crystal & symmetry & theory & density [g/cm³] & cohesive energy [eV/atom] \\
\hline
RbCaN & P4/nmm & r²SCAN & 3.51 & 2.86 \\